Computed values

DFT-PBEsol run on HfZrSn (Pnma), (001) surface, 13.6 Å film finished: surface energy = 1.87 J/m2
optB88-vdW run on 1T-titanium(IV) selenide (P-3m1, no. 164) finished: density of states within about 0.4 eV of the Fermi level = 0.346 states/eV per atom